Calculations on Rb2AgYF6 (space group Fm-3m, cubic) with HSE06+BSE yield a ground-state direct-exciton binding energy of 2.554 eV.

Calculations on CsTaAs2O8 (space group C2/m, monoclinic) with HSE06+BSE yield a ground-state direct-exciton binding energy of 1.184 eV, an optical gap (lowest bright exciton) of 3.971 eV and a refractive index n at 589 nm with electron-hole interaction of 1.839.

Calculations on ZrMo2O8 (zirconium(IV) molybdate) (space group P-3m1, trigonal) (uniaxial strain ∥ [11-20]: +2%) with HSE06+BSE (remark: doubtful: the cells may differ in a second way, such as a distortion that only some of them made, so their differences needn't come from the stated change) yield a ground-state direct-exciton binding energy of 0.928 eV, an optical gap (lowest bright exciton) of 3.536 eV and a refractive index n at 589 nm with electron-hole interaction of 2.243.

Calculations on TeS3O8 (space group C2) with HSE06+BSE yield a ground-state direct-exciton binding energy of 2.887 eV and an optical gap (lowest bright exciton) of 2.914 eV.

With HSE06+BSE, we obtain for ZrP2O6H2 (space group P-3m1) (+1.6% biaxial strain in the (0001) plane) a ground-state direct-exciton binding energy of 1.113 eV and a refractive index n at 589 nm with electron-hole interaction of 1.831.

Calculations on Li2ZnBr2I2 (space group P1, triclinic) (uniaxial strain ∥ [010]: +1%) with HSE06+BSE yield a ground-state direct-exciton binding energy of 0.662 eV, an optical gap (lowest bright exciton) of 3.884 eV and a refractive index n at 589 nm with electron-hole interaction of 2.051.

With HSE06+BSE, we obtain for titanite-type CaSi2O5 (space group C2/c, monoclinic) a ground-state direct-exciton binding energy of 0.759 eV and a refractive index n at 589 nm with electron-hole interaction of 1.762.

With G0W0+BSE, we obtain for CdZrSi2O7 (space group C2, monoclinic) (uniaxial strain ∥ [100]: -1.5%) a ground-state direct-exciton binding energy of 0.602 eV, an optical gap (lowest bright exciton) of 5.943 eV and a refractive index n at 589 nm with electron-hole interaction of 1.839.